First-principles data

Crystal; System; Theory; Remark; G_rel of the reactant complex (RC) at 25 °C, with the infinitely separated reactants set to zero [kJ mol⁻¹]; Gibbs free energy of the first transition state (Si-O bond formation) relative to the separated reactants at 25 °C [kJ mol⁻¹]; ΔG of the adduct intermediate with respect to the separate reactants at 25 °C [kJ mol⁻¹]; ΔG_TS2 (Si-O breaking + H transfer, T = 25 °C, relative to the free reactants) [kJ mol⁻¹]; G_rel of the product complex (25 °C, reference: infinitely separated reactants) [kJ mol⁻¹]
the aqueous cleavage of the Si-O bond of Si(OH)3-OSiF3 (a cluster model of SiO2) by H3PO4; 3 further explicit waters, etchant at 1 mol/L, associative path; ωB97M-V/C-PCM//B3LYP-D4; this method missed its lab check; 16.9; 62.7; 37.4; 67.3; 25.0